| Crystal | Symmetry | Theory | Remark | Result |
|---|---|---|---|---|
| cubic titanium vanadium nitride (Ti3VN4) | Pm-3m | r2SCAN | metallic, and in good metals electrons carry most of the heat | bulk modulus divided by modulus of rigidity 1.43; speed of longitudinal sound waves 10.0 km s⁻¹; shear sound velocity 6.04 km s⁻¹; average sound speed v_avg 6.68 km s⁻¹; characteristic Debye temperature Θ 942 K; κ_min 2.8 W/mK |
| HgZn3Se4 | Pmn21 | r²SCAN+rVV10 | - | electron effective mass for density of states calculations 0.10 m_0; CB effective density of states at room temperature 8.1e+17 cm^-3; energy difference between the first and second conduction bands 0.95 eV; effective mass of holes 0.84 m_0; hole density-of-states effective mass 1.0 m_0; 300 K effective density of valence-band states N_V 2.6e+19 cm^-3 |
| monoclinic barium cobalt fluoride (BaCoF4) | Cc | r²SCAN+U | - | average partial charge on barium by Bader partitioning 1.74 e; average partial charge on cobalt by Bader partitioning 1.53 e; average partial charge on fluorine by Bader partitioning -0.82 e |
| cubic silver ruthenium fluoride (AgRuF6) | F-43m | r2SCAN | - | EFG V_zz (Ag) -0.005 ×10²¹ V/m²; asymmetry parameter η of the Ag EFG tensor 0.00; EFG V_zz (Ru) -0.094 ×10²¹ V/m²; asymmetry parameter η of the Ru EFG tensor 0.00; Ru quadrupolar coupling magnitude 1.05 MHz; highest nuclear quadrupole resonance frequency of ruthenium 0.314 MHz |
| tetragonal titanium palladium antimonide (TiPd9Sb2) | P4/mmm | r2SCAN | - | real part ε_1 of the complex permittivity for 633 nm light -0.88; imaginary relative permittivity (2nk) at 633 nm 34 |
| hexagonal zinc indium gallium oxide (Zn4InGaO7) | P63/mmc | r2SCAN | - | basal-plane hole effective mass 1.6 m_0 |
| cubic SrYPd4 intermetallic | F-43m | r2SCAN | - | Drude plasma frequency 3.89 eV; Fermi velocity v_F (rms) 4.51 ×10⁵ m/s; figure of merit ρ_0λ 15.7 ×10⁻¹⁶ Ω m² |
| tetragonal CrCoRh2 intermetallic | I4/mmm | r2SCAN | - | Cr magnetic moment -2.85 μ_B; Co magnetic moment 2.18 μ_B; Rh magnetic moment 0.62 μ_B |
| tetragonal rubidium potassium uranium oxide (RbKUO4) | I4mm | r2SCAN | - | shortest U–O distance 1.92 Å; shortest Rb–O distance 2.78 Å; shortest K–O distance 2.85 Å |
| tetragonal K2PdCl4F2 | I4/mmm | r2SCAN | - | electron effective mass for density of states calculations 2.0 m_0; CB effective density of states at room temperature 7e+19 cm^-3; energy difference between the first and second conduction bands 0.89 eV; effective mass of holes 1.4 m_0; hole density-of-states effective mass 2.8 m_0; 300 K effective density of valence-band states N_V 1.2e+20 cm^-3 |
| monoclinic bismuth cobalt palladium oxide (Bi2CoPdO6) | P21/c | r²SCAN+U | - | average electron effective mass 1.20 m_0 |
| triclinic Fe2RhIr6 intermetallic | P-1 | r2SCAN | - | electronic density of states N(E_F) with SO coupling 0.91 per eV per atom; atomization energy per atom with SOC 5.92 eV/atom |